Calculated properties

Ca2Au3Zn6 (P-62m), (10-10) surface, 19.8 Å film by HSE (remark: doubtful) -> electronic density of states near the Fermi level (within about 0.2 eV) 0.329 states/eV per atom
Fe5Ir (P4/mmm, #123) by optB88-vdW -> electronic density of states near the Fermi level (within about 0.2 eV) 0.953 states/eV per atom, spin polarization near the Fermi level 12.69 %, largest local spin magnetic moment μ_spin 2.674 Bohr magnetons
Ta3WMn2 (P4/mmm), (110) surface, 8.7 Å film by HSE -> electronic density of states near the Fermi level (within about 0.2 eV) 0.504 states/eV per atom
Pt2CuIn4(10-11) (R-3m, #166), thickness t = 7.4 Å by r²SCAN -> electronic density of states near the Fermi level (within about 0.2 eV) 0.403 states/eV per atom
LaIrIn2 (Cmcm), (001) surface, 16.3 Å film by HSE -> electronic density of states near the Fermi level (within about 0.2 eV) 0.465 states/eV per atom
Pd2Cu2Sn(010) (C2/m, #12), thickness t = 8.0 Å by HSE -> electronic density of states near the Fermi level (within about 0.2 eV) 0.322 states/eV per atom
Mg2La3Pt2AuIn(010) (Amm2, #38), thickness t = 19.7 Å by r²SCAN -> electronic density of states near the Fermi level (within about 0.2 eV) 0.734 states/eV per atom
BaMnP (P4/nmm, #129) by MS1 -> electronic density of states near the Fermi level (within about 0.2 eV) 0.456 states/eV per atom, spin polarization near the Fermi level -8.80 %, largest local spin magnetic moment μ_spin 1.825 Bohr magnetons
YZrPSe(11-20) (R3m, #160), thickness t = 7.5 Å by mBEEF -> electronic density of states near the Fermi level (within about 0.2 eV) 0.515 states/eV per atom
IrPd2Te6 (P-31m, #162) by r²SCAN+SOC -> electronic density of states near the Fermi level (within about 0.2 eV) 0.361 states/eV per atom
PtAg3, (010) film, about 8 Å thick ({110} on the underlying cubic axes), with Cu for the outermost Ag by r²SCAN -> electronic density of states near the Fermi level (within about 0.2 eV) 0.346 states/eV per atom
HfGe2 (Cmcm), (110) surface, 14.7 Å film by HSE -> electronic density of states near the Fermi level (within about 0.2 eV) 0.204 states/eV per atom